[r2SCAN meta-GGA] MnBe₁₅Sn₁₆P₃₂ (manganese beryllium tin phosphide) (P4̄): density ρ = 3.97 g/cm^3, signed distance to the hull of all other phases (positive above) = 13 meV atom⁻¹, cohesion energy = 3.73 eV per atom
[r2SCAN meta-GGA] SrRhSb (strontium rhodium antimonide) (Pnma): density ρ = 7.27 g/cm^3, signed distance to the hull of all other phases (positive above) = 59 meV atom⁻¹, cohesion energy = 4.08 eV per atom, Fermi-level density of states = 0.66 per eV per atom
[r2SCAN meta-GGA] GdTe2 (P4/nmm): calculated band gap = 0.00 eV
[r²SCAN+rVV10] Th₂Os intermetallic (P3̄m1), (0001) slab: specific surface energy = 0.65 J m-2